Crystal, Symmetry, Theory, Remark, Result
HfN, No. 194, DFT (r2SCAN), -, "near-Fermi-level density of states (DOS, window half-width ≈ 0.2 eV) 0.260 states/eV per atom; avg. Fermi velocity vF 5.277 10⁵ m/s"
TiHfC2, P63mc, DFT (PBE), doubtful, "near-Fermi-level density of states (DOS, window half-width ≈ 0.2 eV) 0.069 states/eV per atom"